## AlNi (Pm3̄m), (210) slab, 15.4 Å slab, relaxed in the 1×1 cell, cut between atomic planes 0.64 Å apart, with Ni outermost on one side and Al on the other, on the side cut with Al outermost, for the Ni atom 1.79 Å below the outermost atom
r2SCAN results
remark: r2SCAN probably overstates the clean faces' magnetism
out-of-plane displacement Δz from the bulk site (positive outward): 0.06 Å
lateral displacement relative to the bulk-terminated position: 0.06 Å
q_Bader: -1.93 e
shortest Ni-Al interatomic distance: 2.444 Å

## C (Fd3̄m), Al–C complex (Al_C–Cᵢ), charge -2, spin 1/2, about Cs symmetry, nucleus: Al with 5 C at 1.80 to 2.04 Å, part of the defect, 2.4 Å from the atom with the most spin
DD-PBE0 on HSE06 geometries results
²⁷Al nuclear quadrupole coupling constant (NQCC): -8.06 MHz
atomic spin population (Voronoi partitioning): 0.002 electrons

## Pt on W's site in amorphous Ta40W35Si25, mean over sites
PBEsol on r2SCAN geometries results
remark: not checked against measurements; a learned potential made the glass; only 2 sites gave a value
E_sub (vs. bulk Pt and bulk W): -1.15 eV

## alpha-Al₂O₃, F–Ge complex (F_O–Ge_Al), charge -1, spin 1/2, about C1 symmetry, nucleus: O with 4 Al at 1.88 to 1.96 Å, 2.91 Å from the atom with the most spin
HSE06 results
remark: this charge is never the stable one
¹⁷O HFC principal value Aii (lowest in magnitude): -50.1 MHz
oxygen-17 hyperfine interaction tensor eigenvalue with the middle absolute value: -50.3 MHz
¹⁷O principal hyperfine coupling constant (largest in magnitude): -66.2 MHz
core spin-polarisation contribution to A_iso(¹⁷O): 3.29 MHz

## a-Ga-Zn-O (cation ratio Ga:Zn = 1:1), Zn atom (with a share of the trapped electrons; neighbours O at 1.93, 2.10 and 2.25 Å; nearest metal Ga at 2.35 Å; 5.42 Å from the defect) at interstitial H (charge -1; as a hydroxyl; nearest metals Zn at 2.5 Å, Ga at 2.6 Å, Ga at 2.6 Å, Zn at 2.7 Å and Zn at 2.9 Å)
r2SCAN results
remark: a learned potential made the glass; metals trap two of the electrons
increase in s-electron count within the atomic sphere relative to the same atom without the defect: 0.12

## aqueous conversion of [Ni(C3H4N2)3(H2O)3]²⁺ (octahedral, triplet, ligand bound by 3 ring N, protonated at ring N ×3) to [Ni(C3H4N2)3(H2O)2]²⁺ (square pyramidal, triplet, ligand bound by 3 ring N, protonated at ring N ×3), balanced by liquid water; ligand, in any protonation state: imidazole
LC-ωPBE-D3(BJ)/SMD//B3LYP-D4 with no outer waters results
remark: not checked against measurements
ΔG⦵ at 25 °C: 5.8 kJ/mol

## a-Ga-Zn-O (cation ratio Ga:Zn = 1:5), O atom (neighbours Zn at 1.87 Å (which has 3 O), Zn at 1.89 Å (4 O), Zn at 1.89 Å (4 O), Zn at 2.20 Å (5 O); 3.66 Å from the defect) at an O vacancy (charge +2; the missing O was bonded to 4 Zn; nearest metals Zn at 2.3 Å, Zn at 2.4 Å, Zn at 2.6 Å, Zn at 3.3 Å and Zn at 3.4 Å)
LAK with a full core hole on r2SCAN geometries results
remark: such values missed their lab check; a learned potential made the glass
ΔE_onset (O K-edge XAS, relative to the same atom without the defect): -0.39 eV
O K-edge XAS centroid shift vs. the same atom in the defect-free structure: -0.13 eV

## monoclinic ZrO2 (P21/c), La on Zr's site next to N on O's site, charge -1, spin 1/2, on the O site with 4 Zr at a mean 2.21 Å, about C1 symmetry
r2SCAN on HSE06 geometries results
remark: this charge is never the stable one
integrated spin density summed over all La sites: 0.05 electrons
integrated spin density summed over all N sites: 0.79 electrons
integrated spin density summed over all O sites: 0.17 electrons
integrated spin density summed over all Zr sites: -0.01 electrons

## Re (P6₃/mmc), vacancy-assisted Pt migration, on Re's site, paired with a vacancy of Re
optB86b-vdW on r2SCAN geometries results
remark: the same calculation in r2SCAN missed its lab check on differences between solutes
intrinsic diffusion activation energy (equilibrium vacancies): 5.37 eV
diffusion activation energy at constant vacancy concentration: 2.03 eV

## Ir(111)-(2×2) with 0.25 ML of O in fcc sites, surface Ir atom (bonded to O and 9 Ir, and to Ti of the adsorbate; 1.2 Å below the adsorbate-free surface's top heavy atom; one of 2 alike) beside reacted TiI4 (split into I3Ti (on Ir and O) and I (on Ir)), coverage 0.98 per nm²
r2SCAN on r2SCAN+rVV10 geometries results
remark: other products may be lower
ground-state Bader charge of Ir: -0.03 e
Bader charge on core-ionised Ir, counting the hole's positive charge: -0.17 e
difference between the highest and lowest initial-state Ir 4f7/2 shifts of like atoms: 0.06 eV

## single interstitial Ti atom in a-Ga₂O₃, charge +4, Fermi level at mid-gap, mean over cells' lowest sites
DD-PBE0 on r2SCAN geometries results
remark: not checked against measurements; a learned potential made the glass
solution energy relative to a free Ti atom: -12.03 eV

## bixbyite In2O3 (Ia-3), Se on O's site, net spin 0 μB at charge +6 and 1 μB at charge +5
r2SCAN results
remark: it has rearranged away from the named sites; one charge is never the lowest (negative U); an unsure charge correction; one vibration describes it poorly; the host also self-traps holes; from an extrapolated curve; such barriers missed their lab check, and real ones can be far lower
activation barrier for capture of a hole at charge +5, Marcus model: 0.45 eV

## hydrolytic Si–N scission mediated by aqueous HF in a Si(NHSiH₃)₃-NH₂ cluster representing silicon nitride, 3 further explicit waters, etchant at 1 mol/L, an alternative to the lowest path found, associative path
ωB97M-V/C-PCM//B3LYP-D4 results
remark: this method missed its lab check; ωB97M-V's Si-N barriers are far below those from measured etch rates
Gibbs energy of activation at 25 °C taken as the largest increase from the reactants or any preceding minimum: 52.2 kJ/mol

## the gas-phase abstraction SiH(N(CH3)2)3 + O → Si(N(CH3)2)3 + OH
r2SCAN-D4 on a saddle from the learned potential OrbMol-v2 results
remark: not checked against measurements; DFT didn't confirm this saddle
E(TS) − E(separated reactants), triplet path: -54.0 kJ/mol

## short-circuited Ru(0001)/ZrO₂(111)/Ru(0001) capacitor with a polar Pca2_1 film, 6 cation planes thick, hcp Ru strained to fit the film, abrupt single-domain model, polarization counted from cubic fluorite, with 1/2 O added and 1/2 H added for each outermost cation at its top interface, polarized away from the top interface, at the interface that the polarization points toward
r2SCAN+rVV10 results
remark: not checked against measurements
area-normalised count of contacts from film oxygen to electrode ruthenium: 6.6 per nm²
shortest distance from a film oxygen atom to an electrode ruthenium atom: 2.03 Å
average O(film)–Ru(electrode) bond length: 2.08 Å
area-normalised count of contacts from film zirconium to electrode ruthenium: 30.6 per nm²
shortest distance from a film zirconium atom to an electrode ruthenium atom: 2.99 Å
average Zr(film)–Ru(electrode) bond length: 3.37 Å

## reaction Ni(iPr-amd)2(g) + 2 SiH3CH3(g) → NiSi2(s) + 7 C2H2(g) + 4 HCN(g) + 14 H2(g), iPr-amd: N,N'-diisopropylacetamidinate
RPBE//rev-vdW-DF2 results
remark: this method missed its lab check, putting depositions too far uphill
ΔE_rxn (electronic): 24.42 eV
free energy change of the reaction at 200 °C, 1 bar of each gas: 6.27 eV
free energy change of the reaction at 300 °C, 1 bar of each gas: 3.20 eV
free energy change of the reaction at 400 °C, 1 bar of each gas: 0.09 eV